Computed values

[optB88-vdW//rev-vdW-DF2] HCl(a) → Cl(a) + H(a) on the Mo(110) surface predosed with oxygen to a coverage of 10.7 atoms/nm², 1.12 nm² surface supercell (remark: the same calculation in rev-vdW-DF2 missed its lab check on clean surfaces' barriers; the layer has a lower arrangement that the search missed; any barrier to entering the layer is left out; the saddle is mainly another motion than the bond's breaking): transition-state energy relative to the gas-phase reactant = -0.19 eV
[optB88-vdW//rev-vdW-DF2] dissociation of adsorbed SiH4 to adsorbed SiH3 and H on Ru(0001) with 1.9 preadsorbed acetylacetonate ligands per nm², 1.59 nm² cell, acac: acetylacetonate (remark: the same calculation in rev-vdW-DF2 missed its lab check on clean surfaces' barriers): transition-state energy relative to the gas-phase reactant = -2.32 eV